Computed values

Formula & System & Theory & Remark & Result \\
\hline
bare TiN(100) surface & reaction MoCl5 → MoCl4* + Cl* at a full inhibitor layer of p-toluidine (bound by toluidine → C7H8N* + ½ H2; 5.6 per nm²), less one molecule per cell,, in-plane cell area 1.78 nm² & r2SCAN+rVV10 & not checked against measurements & reaction energy to the adsorbed products, relative to the separated reactants -0.18 eV \\
W(110) (clean surface) & reaction AlMe2(OiPr) → AlMe(OiPr)* + Me* (AlMe2(OiPr) = isopropoxodimethylaluminium) at a full inhibitor layer of butanethiol (bound by BuSH → C4H9S* + ½ H2; 6.1 per nm²), in-plane cell area 1.48 nm² & r2SCAN+rVV10 & not checked against measurements; the inhibitors move aside, over an unknown barrier & reaction energy to the adsorbed products, relative to the separated reactants 2.35 eV \\
hydroxylated m-HfO$_{2}$($\bar{1}$11) (2.3 terminal OH/nm², 2.3 bridging OH/nm²) & reaction O-H* + HfCp(NMe2)3 → O-Hf(NMe2)3* + CpH (HfCp(NMe2)3 = (cyclopentadienyl)tris(dimethylamido)hafnium), in-plane cell area 1.31 nm² & r2SCAN+rVV10 & not checked against measurements & ΔE$_{r}$ for non-interacting reactants going to non-interacting products -1.71 eV \\
dried amorphous SiO2, with strained, exposed Si and 1.4 free OH per nm² & reaction C6H6N* + H2 → aniline + H* at a full inhibitor layer of aniline (bound by aniline → C6H6N* + H*; 1.4 per nm²), 1.45 nm² cell & rev-vdW-DF2//r2SCAN+rVV10 & r2SCAN+rVV10 missed its lab check on layers' densities and losses; one patch of a glass that a learned potential made; the slab has a lower form & reaction energy to the adsorbed products, relative to the separated reactants 0.55 eV; ΔE$_{r}$ for non-interacting reactants going to non-interacting products 1.06 eV; reaction energy between isolated reactants and isolated products, surface annealed 0.87 eV; reaction energy for desorption of the gaseous product 0.51 eV \\
bare Mo(110) & reaction InCp → C5H4In* + H* (by C-H scission; InCp = (cyclopentadienyl)indium) at a full inhibitor layer of butanethiol (bound by BuSH → C4H9S* + ½ H2; 5.9 per nm²), 1.54 nm² cell & rev-vdW-DF2//r2SCAN+rVV10 & not checked against measurements; the inhibitors move aside, over an unknown barrier & reaction energy to the adsorbed products, relative to the separated reactants 1.32 eV \\
amorphous Si$_{3}$N$_{4}$ with 4.3 NH$_{2}$ and 4.3 NH per 100 Å² of surface & reaction N-H* + Ru(EtCp)2 → N-Ru(EtCp)* + EtCpH (Ru(EtCp)2 = bis(ethylcyclopentadienyl)ruthenium) at a full inhibitor layer of (3-aminopropyl)triethoxysilane (bound by APTES → SiC9H22NO3* + H*; 1.7 per nm²), less one molecule per cell,, in-plane cell area 1.16 nm² & ωB97M-V//r2SCAN+rVV10 & not checked against measurements; its edge-sharing tetrahedra may be unusually reactive; one patch of a glass that a learned potential made; the slab has a lower form & reaction energy to the adsorbed products, relative to the separated reactants 1.15 eV \\
4H-SiC(0001), with one H on each top Si atom & reaction Si-H* + MoF6 → Si-F* + MoHF5, 0.98 nm² cell & HSE06-D3(BJ)//r2SCAN+rVV10 & not checked against measurements; on the hexagonally stacked one of this polytype's two terraces & reaction energy to the adsorbed products, relative to the separated reactants -0.69 eV; ΔE$_{r}$ for non-interacting reactants going to non-interacting products -0.23 eV; reaction energy for desorption of the gaseous product 0.45 eV \\
bare TiC(100) & reaction [C4H9S]* + Ru(tmm)(CO)3 → [C4H9S]Ru(tmm)(CO)2* + CO (Ru(tmm)(CO)3 = tricarbonyl(trimethylenemethane)ruthenium) at a full inhibitor layer of butanethiol (bound by BuSH → C4H9S* + H*; 2.5 per nm²), 1.21 nm² cell & rev-vdW-DF2//r2SCAN+rVV10 & not checked against measurements & reaction energy to the adsorbed products, relative to the separated reactants -0.28 eV; ΔE$_{r}$ for non-interacting reactants going to non-interacting products 0.48 eV \\
Si0.5Ge0.5(100)-(2×1), with one H on each dimer atom & reaction Si-H* + SiH3Cl → Si-Cl* + SiH4, 1.22 nm² cell & optB88-vdW//r2SCAN+rVV10 & not checked against measurements; one random arrangement of the alloy & reaction energy to the adsorbed products, relative to the separated reactants -0.35 eV; ΔE$_{r}$ for non-interacting reactants going to non-interacting products -0.14 eV; reaction energy for desorption of the gaseous product 0.21 eV \\
Ru(0001) (clean surface) & reaction [C4H6O2]H* + RuO4 → [C4H6O2]ORuO2(OH)* at a full inhibitor layer of butanoic acid (bound by nPrCOOH → C4H7O2* + ½ H2; 6.3 per nm²), in-plane cell area 1.57 nm² & optB88-vdW//r2SCAN+rVV10 & not checked against measurements & reaction energy to the adsorbed products, relative to the separated reactants -1.42 eV \\
bare Cu(111) & reaction Ru(PhEt)(Et-chd) → Ru(PhEt)* + Et-chd* (Ru(PhEt)(Et-chd) = (1-ethyl-1,4-cyclohexadiene)(ethylbenzene)ruthenium) at a full inhibitor layer of pyridine (bound by pyridine → C5H4N* + ½ H2; 4.7 per nm²), less one molecule per cell,, 1.48 nm² cell & r2SCAN+rVV10 & not checked against measurements; the inhibitors move aside, over an unknown barrier & reaction energy to the adsorbed products, relative to the separated reactants 0.02 eV \\
model native oxide of Mo: a-MoO$_{3}$, 4.1 OH nm⁻² & reaction O-H* + Ru(EtCp)2 → O-Ru(EtCp)* + EtCpH (Ru(EtCp)2 = bis(ethylcyclopentadienyl)ruthenium) at a full inhibitor layer of ethanol (bound by EtOH + OH* → C2H5O* + H2O; 3.4 per nm²), less one molecule per cell,, in-plane cell area 1.46 nm² & HSE06-D3(BJ)//r2SCAN+rVV10 & not checked against measurements; one patch of a glass that a learned potential made & reaction energy to the adsorbed products, relative to the separated reactants -0.52 eV \\